DFT results

According to DFT (PBE), W2VN3 (space group Pmn21) has a density of 12.96 g/cm³, a mean distance to the nearest neighbour of 2.139 Å, a lattice constant a of 2.848 Å, a lattice constant b of 8.417 Å, a lattice constant c of 4.922 Å and a mean distance from the W site to its 6 nearest neighbours of 2.166 Å.

At the DFT (PBE) level, CuCr$_2$S$_4$ (copper thiochromite) (space group C2/m) (remark: not the ground state) shows a density of 4.559 g/cm³, a mean distance to the nearest neighbour of 2.321 Å, a lattice constant a of 12.54 Å, a lattice constant b of 3.361 Å, a lattice constant c of 5.684 Å and a β of the conventional cell of 115.8 °.

At the DFT (PBE) level, Ga5Sb4As (space group I-4m2) shows a density of 5.258 g/cm³, a mean distance to the nearest neighbour of 2.642 Å, a lattice constant a of 4.342 Å, a lattice constant c of 30.51 Å and a mean distance from the Sb site to its 4 nearest neighbours of 2.677 Å.

At the r2SCAN meta-GGA level, wurtzite zinc selenide (space group P6$_3$mc) shows a density of 5.269 g/cm³, a mean distance to the nearest neighbour of 2.453 Å, a lattice constant a of 3.999 Å, a lattice constant c of 6.571 Å and a mean distance from the Se site to its 4 nearest neighbours of 2.454 Å. Experiment gives ZnSe (P63mc) a density of 5.266 g/cm³ (wurtzite) and a = 3.98, c = 6.53 Å (wurtzite).

At the DFT (PBEsol) level, PdGe (palladium monogermanide) (space group P6$_3$/mmc) shows a density of 7.527 g/cm³, a mean distance to the nearest neighbour of 2.453 Å, a lattice constant a of 4.312 Å, a lattice constant c of 4.907 Å and a mean distance from the Pd site to its 4 nearest neighbours of 2.471 Å.

At the DFT-LDA level, HfP (space group P63/mmc) shows a density of 9.886 g/cm³, a mean distance to the nearest neighbour of 2.605 Å, a lattice constant a of 3.580 Å, a lattice constant c of 6.341 Å and a mean distance from the Hf site to its 6 nearest neighbours of 2.605 Å. Measurements on HfP (hexagonal, P63/mmc) find a density of 9.78 g/cm³ (theoretical density).

According to DFT (PBE), MgZn$_2$O$_3$ (space group Cm) has a density of 4.561 g/cm³, a mean distance to the nearest neighbour of 1.995 Å, a lattice constant a of 17.08 Å, a lattice constant b of 3.298 Å, a lattice constant c of 5.249 Å and a β of the conventional cell of 90.00 °.

According to DFT (PBEsol), Cu$_2$AgF$_3$ (space group P$\bar{3}$m1) has a density of 6.766 g/cm³, a mean distance to the nearest neighbour of 2.222 Å, a lattice constant a of 2.929 Å, a lattice constant c of 9.643 Å and a mean distance from the Cu site to its 6 nearest neighbours of 2.177 Å.

According to DFT (PBE), TaCrC$_2$ (space group P4/mmm) has a density of 10.34 g/cm³, a mean distance to the nearest neighbour of 2.168 Å, a lattice constant a of 3.085 Å, a lattice constant c of 4.337 Å and a mean distance from the Cr site to its 6 nearest neighbours of 2.177 Å.

At the PBE+D3(BJ) level, CdZnAsCl (space group P3m1) shows a density of 4.654 g/cm³, a mean distance to the nearest neighbour of 2.516 Å, a lattice constant a of 4.154 Å, a lattice constant c of 6.882 Å and a mean distance from the Zn site to its 3 nearest neighbours of 2.402 Å.

At the DFT (PBE) level, TaN (space group P63/mmc) shows a density of 14.79 g/cm³, a mean distance to the nearest neighbour of 2.230 Å, a lattice constant a of 2.936 Å, a lattice constant c of 11.73 Å and a mean distance from the Ta site to its 6 nearest neighbours of 2.241 Å. In the lab, TaN (phase not stated) shows a density of 14 g/cm³.

At the DFT (PBE) level, CoAg$_3$ (space group R$\bar{3}$m) shows a density of 9.799 g/cm³, a mean distance to the nearest neighbour of 2.765 Å, a lattice constant a of 2.827 Å, a lattice constant c of 28.09 Å and a mean distance from the Ag site to its 12 nearest neighbours of 2.860 Å.

At the r2SCAN meta-GGA level, Ca3Pb (space group Pm-3m) (+1% biaxial strain in the (110) plane) shows a density of 4.157 g/cm³, a mean distance to the nearest neighbour of 3.559 Å, a shortest distance from Ca to its first shell of neighbours of 3.559 Å, a longest distance from Ca to its first shell of neighbours of 3.604 Å and a strain normal to the (110) plane of -0.258 %.

At the r2SCAN+D3(BJ) level, NbPtS$_2$Se$_2$ (space group P3m1) shows a density of 6.856 g/cm³, a mean distance to the nearest neighbour of 2.477 Å, a lattice constant a of 3.533 Å, a lattice constant c of 11.43 Å and a mean distance from the Nb site to its 6 nearest neighbours of 2.556 Å.

According to rev-vdW-DF2, Ge5S4Se6 (space group P-3m1) has a density of 4.933 g/cm³, a mean distance to the nearest neighbour of 2.519 Å, a lattice constant a of 3.543 Å, a lattice constant c of 29.89 Å and a mean distance from the Ge site to its 6 nearest neighbours of 2.525 Å.

At the DFT (PBE) level, KNaPdF$_4$ (space group Fmm2) shows a density of 3.468 g/cm³, a mean distance to the nearest neighbour of 2.194 Å, a lattice constant a of 6.131 Å, a lattice constant b of 6.147 Å, a lattice constant c of 12.43 Å and a mean distance from the Pd site to its 6 nearest neighbours of 2.148 Å.

At the DFT (PBEsol) level, fluorite-type PtSn$_2$ (-0.8% equibiaxial strain in (001)) shows a density of 10.76 g/cm³, a mean distance to the nearest neighbour of 2.788 Å, a shortest distance from Sn to its first shell of neighbours of 2.788 Å, a longest distance from Sn to its first shell of neighbours of 2.788 Å and a strain normal to the (001) plane of 0.999 %.

At the DFT (PBEsol) level, B2 FeCo shows a density of 8.702 g/cm³, a mean distance to the nearest neighbour of 2.423 Å, a lattice constant a of 2.798 Å and a mean distance from the Co site to its 12 nearest neighbours of 2.548 Å. Experimentally, it has a density of 8.23 g/cm³ (wairauite, calculated from X-ray cell) and a = 2.857 Å (CsCl type).

According to DFT (PBE), Ag$_3$SeS$_2$ (space group P4/mmm) has a density of 6.962 g/cm³, a mean distance to the nearest neighbour of 2.872 Å, a lattice constant a of 3.104 Å, a lattice constant c of 11.56 Å and a mean distance from the Ag site to its 12 nearest neighbours of 2.983 Å.

According to DFT (PBEsol), TiTaCN (space group Cm) has a density of 10.35 g/cm³, a mean distance to the nearest neighbour of 2.143 Å, a lattice constant a of 13.39 Å, a lattice constant b of 3.066 Å, a lattice constant c of 6.135 Å and a β of the conventional cell of 103.2 °.

At the DFT (PBEsol) level, Ga$_2$InP$_2$As (space group Imm2) shows a density of 4.800 g/cm³, a mean distance to the nearest neighbour of 2.403 Å, a lattice constant a of 3.977 Å, a lattice constant b of 12.01 Å, a lattice constant c of 5.667 Å and a mean distance from the In site to its 4 nearest neighbours of 2.566 Å.

At the DFT (PBEsol) level, LaAgO$_2$ (space group R$\bar{3}$m) shows a density of 6.096 g/cm³, a mean distance to the nearest neighbour of 2.117 Å, a lattice constant a of 3.803 Å, a lattice constant c of 18.19 Å and a mean distance from the Ag site to its 2 nearest neighbours of 2.016 Å.

At the DFT (PBEsol) level, Hf$_2$V$_2$N$_3$ (space group R3m) shows a density of 10.72 g/cm³, a mean distance to the nearest neighbour of 2.100 Å, a lattice constant a of 3.048 Å, a lattice constant c of 28.93 Å and a mean distance from the V site to its first shell of neighbours of 2.057 Å.

At the PBE+D3(BJ) level, BCT-zinc oxide shows a density of 5.361 g/cm³, a mean distance to the nearest neighbour of 1.951 Å, a lattice constant a of 5.551 Å, a lattice constant c of 3.273 Å and a shortest distance from Zn to another atom of 1.951 Å. In experiments on ZnO (P63mc), the density is 5.61 g/cm³ (bulk).